α-cristobalite SiO₂(101) surface with 4.9 single silanol groups per nm², band of the bend of CH bonded to two C and Mg (the 4th highest in wavenumber of 4 such; 3 modes per cell) at the reacting site after the step O-SiMe3* + MgCp2 → O-Mg(C5H5)* + Si(C5H5)Me3 (earlier: SiMe3(NMe2) binds at O-H and loses NMe2 as HNMe2), cell area 1.6 nm² by GGA-PBEsol (remark: not checked against measurements; the product may have lower forms; rough, from few k-points) => infrared intensity (per cell, summed over both in-plane directions) 87 km/mol